Compound & Space group & Theory & Remark & Result \\
\hline
BaCaTi2O6 & P4mm & GGA-PBEsol & doubtful & hole mass (harmonic mean over directions) 1.415 m_e \\
Al₁₀As₈BiP & #81 & MGGAC & - & hole mass (harmonic mean over directions) 0.375 m_e \\
RbNiInCl6 & P312 & GGA-PBEsol & doubtful & hole mass (harmonic mean over directions) 3.595 m_e \\
AgGaP₂Se₆ & #5 & r2SCAN+D3(BJ) & - & hole mass (harmonic mean over directions) 0.643 m_e; median energy of the optical transitions 4.637 eV \\
LiTlCl₄ & #12 & rVV10 & doubtful & hole mass (harmonic mean over directions) 1.242 m_e \\
In₃AlGaP₂As₃ & #6 & r2SCAN meta-GGA & - & hole mass (harmonic mean over directions) 0.152 m_e; energy of mixing from In3Ga2P2As3 and In3Al2P2As3 in the R3m structure 0.772 meV/atom \\
CaLaCuTe₃ & #11 & r2SCAN meta-GGA & doubtful & hole mass (harmonic mean over directions) 0.649 m_e \\
GaAl₃AsPSb₂ & #8 & TM & - & hole mass (harmonic mean over directions) 0.204 m_e; energy of mixing from GaAl3As2Sb2 and GaAl3P2Sb2 in the Cm structure -2.804 meV/atom \\
Li₄Cd₂Si₂SeS₅Te₂ & #1 & EV93 & - & hole mass (harmonic mean over directions) 1.081 m_e \\
AgAlTe₂ & #14 & GGA-PBEsol & - & hole mass (harmonic mean over directions) 0.618 m_e \\
MgCdZn2TeSe3 & Pm & r2SCAN meta-GGA & - & hole mass (harmonic mean over directions) 0.371 m_e; energy of mixing from MgCdZn2Te4 and MgCdZn2Se4 in the R3m structure 37.88 meV/atom \\
ScInCr₂O₈ & #164 & GGA-PBEsol & - & hole mass (harmonic mean over directions) 1.270 m_e; median energy of the optical transitions 4.487 eV \\